Computed values

crystal & space group & system & functional & lowest zone-center optical phonon frequency (negative if imaginary) [cm-1] \\
\hline
MoO$_3$-II & P2$_1$/m, #11 & uniaxial strain ∥ [010]: +1.6% & DFT-LDA & 99.49 \\